DFT results

ScRhPt2 in P4/mmm, +2% uniaxial strain along [100] by optB88-vdW => volume 16 Å³ per atom
hexagonal tantalum diarsenide in P6_422 by optB88-vdW => volume 17 Å³ per atom
rhombohedral Au1 Ca2 Pt3 in R-3m by HSE06 => volume 19 Å³ per atom
tetragonal Cu2 P1 S4 in I-42m, +1.2% (001) biaxial strain by SevenNet-l3i5 (machine-learned potential) => volume 20 Å³ per atom
rhombohedral Ca1 Li4 P2 in R-3m by PBEsol => volume 16 Å³ per atom
Mg2CdHgS2Se2 in Pmm2 by LDA => volume 25 Å³ per atom
rhombohedral C1 Cs1 O3 in R-3c by SevenNet-0 (machine-learned potential) => volume 24 Å³ per atom
orthorhombic Ni1 Si2 Y2 Zn1 in Pmm2 by r2SCAN => volume 19 Å³ per atom
TaIrGe in F-43m by PBEsol => volume 18 Å³ per atom
Ag2ZnPbTe4 in I-42m, at 4 GPa by LDA => volume 29 Å³ per atom
Al4SnSiSe2 in I-4 by PBEsol => volume 25 Å³ per atom
rhombohedral barium germanate in R-3, -0.5% (11-20) biaxial strain by PET-MAD-S 1.6 (machine-learned potential) => volume 14 Å³ per atom